DFT results

| crystal | symmetry | method | result | measured |
|---|---|---|---|---|
| rubidium nickel hydride Rb2NiH6 | Fm-3m | evGW0 from PBE | least direct gap by evGW0 5.91 eV | - |
| iron oxide Fe5O6 | C2/m | r2SCAN+U | density 5.29 g/cm³ | - |
| calcium manganese iron germanide CaMnFeGe2 | Cmme | r2SCAN | volume 18 Å³/atom | - |
| La-Ni compound LaNi | Fm-3m | r2SCAN | energy of formation -0.1 eV/atom | LaNi (CrB type, Cmcm): formation enthalpy = -49.6 kJ/mol |
| zinc beryllium sulfide ZnBe4S5 | I-4m2 | HSE06 | net moment 0.0 μB/atom | - |
| thulium iridium boride TmIr3B2 | P6/mmm | PBE | energy of formation -0.7 eV/atom | - |
| yttrium cobalt germanide YCo2Ge2 | I4/mmm | PBE | density 7.37 g/cm³; energy above competing phases -87 meV/atom; cohesive energy 4.95 eV/atom; states at Fermi level 0.62 per eV per atom | - |
| lithium manganese chromium chloride LiMnCrCl6 | R3 | PBE | calculated band gap 1.5 eV | - |
| α-LaB3O6 | - | PBE | energy of formation -2.8 eV/atom | - |
| Na2WTcO6 | P21/c | r2SCAN+rVV10 | largest atomic moment 1.47 μB; magnetisation 0.00 T; lead of parallel spins over the best other order -164 meV per magnetic atom | - |
| BaY2S4 | Cmcm | r2SCAN+rVV10 | volume 26 Å³/atom | - |
| PbLu2O4 | Cmcm | PBE | density 9.89 g/cm³; energy above competing phases 111 meV/atom; cohesive energy 6.12 eV/atom | - |